First-principles data

1. half-Heusler YNiSb: HSE06 + spin-orbit coupling undoped carriers of each sign (300 K) 1.5e+16 per cm³, undoped carriers of each sign (600 K) 1.7e+18 per cm³, undoped carriers of each sign (900 K) 1.1e+19 per cm³
2. ordered Mg0.25Hg0.5Cd0.25Te (space group I-42m, tetragonal): HSE06 + spin-orbit coupling undoped carriers of each sign (600 K) 2.5e+15 per cm³, undoped carriers of each sign (900 K) 7.9e+16 per cm³
3. AuInS2 (space group P6_3/mmc, hexagonal): r²SCAN + spin-orbit coupling (remark: The undoped crystal's own electrons and holes change the coefficient by 10 μV/K or more up to 10¹⁸ per cm³ at 900 K, and the second set's often at heavier doping and lower temperature too. Those values hang on the gap, and on giving electrons and holes the same relaxation time. r2SCAN usually makes a gap too narrow. HSE06 gives these bands a gap of 1.82 eV) undoped carriers of each sign (900 K) 4.6e+16 per cm³
4. FeSi-type PdAl: HSE06 + spin-orbit coupling undoped carriers of each sign (300 K) 2e+21 per cm³, undoped carriers of each sign (600 K) 2.1e+21 per cm³, undoped carriers of each sign (900 K) 2.2e+21 per cm³
5. Ag3AsS3 (space group R3c): HSE06 + spin-orbit coupling undoped carriers of each sign (900 K) 5.5e+14 per cm³
6. TiFeCoAl (space group F-43m, cubic): r²SCAN + spin-orbit coupling (remark: The undoped crystal's own electrons and holes change the coefficient by 10 μV/K or more up to 10¹⁹ per cm³ at 600 K and up to 10²⁰ at 900 K, and the second set's often at heavier doping and lower temperature too. Those values hang on the gap, and on giving electrons and holes the same relaxation time. HSE06 gives these bands a gap of 1.43 eV) undoped carriers of each sign (300 K) 2.9e+16 per cm³, undoped carriers of each sign (600 K) 5.4e+18 per cm³, undoped carriers of each sign (900 K) 4.2e+19 per cm³
7. CuIn2AsS2 (space group I-4m2, tetragonal): HSE06 + spin-orbit coupling undoped carriers of each sign (600 K) 4e+16 per cm³, undoped carriers of each sign (900 K) 6.5e+17 per cm³
8. ordered HgTe0.75S0.25 (space group P-4m2, tetragonal): HSE06 + spin-orbit coupling undoped carriers of each sign (300 K) 9e+17 per cm³, undoped carriers of each sign (600 K) 3.9e+18 per cm³, undoped carriers of each sign (900 K) 8.9e+18 per cm³
9. RuSe2 (space group Pa-3, cubic): HSE06 + spin-orbit coupling undoped carriers of each sign (900 K) 1.2e+17 per cm³
10. Ir4Si5 (space group P2_1/m, monoclinic): r²SCAN + spin-orbit coupling (remark: The undoped crystal's own electrons and holes change the coefficient by 10 μV/K or more up to 10²¹ per cm³ at 300 K, up to 10²¹ at 600 K and up to 10²¹ at 900 K, and the second set's often at heavier doping and lower temperature too. Those values, of which some even have their sign reversed, hang on the overlap, and on giving electrons and holes the same relaxation time. HSE06 gives these bands no gap) undoped carriers of each sign (300 K) 5.3e+21 per cm³, undoped carriers of each sign (600 K) 5.3e+21 per cm³, undoped carriers of each sign (900 K) 5.3e+21 per cm³
11. AuSiAs (space group C2, monoclinic): r²SCAN + spin-orbit coupling (remark: The undoped crystal's own electrons and holes change the coefficient by 10 μV/K or more up to 10¹⁸ per cm³ at 600 K and up to 10¹⁹ at 900 K, and the second set's often at heavier doping and lower temperature too. Those values hang on the gap, and on giving electrons and holes the same relaxation time. r2SCAN usually makes a gap too narrow. HSE06 gives these bands a gap of 0.78 eV) undoped carriers of each sign (300 K) 1.6e+14 per cm³, undoped carriers of each sign (600 K) 2.1e+17 per cm³, undoped carriers of each sign (900 K) 3.4e+18 per cm³
12. Li4Ba3Sb4 (space group Immm): HSE06 + spin-orbit coupling undoped carriers of each sign (300 K) 1e+19 per cm³, undoped carriers of each sign (600 K) 3.4e+19 per cm³, undoped carriers of each sign (900 K) 6.8e+19 per cm³
13. Hg2P3Cl (space group C2/c, monoclinic): r²SCAN + spin-orbit coupling undoped carriers of each sign (900 K) 1.8e+16 per cm³
14. pyrite-type PdN2 (space group Pa-3, cubic): r²SCAN + spin-orbit coupling (remark: The undoped crystal's own electrons and holes change the coefficient by 10 μV/K or more up to 10²⁰ per cm³ at 300 K, up to 10²¹ at 600 K and up to 10²¹ at 900 K, and the second set's often at heavier doping and lower temperature too. Those values hang on the gap, and on giving electrons and holes the same relaxation time. r2SCAN usually makes a gap too narrow. HSE06 gives these bands a gap of 0.16 eV) undoped carriers of each sign (300 K) 4.4e+19 per cm³, undoped carriers of each sign (600 K) 1.9e+20 per cm³, undoped carriers of each sign (900 K) 4.5e+20 per cm³
15. ordered Cd0.25Zn0.75Se (space group Amm2, orthorhombic): r²SCAN + spin-orbit coupling undoped carriers of each sign (900 K) 3.3e+15 per cm³
16. Zr2FePtSb2 (space group I-42d, tetragonal): HSE06 + spin-orbit coupling undoped carriers of each sign (900 K) 4.5e+16 per cm³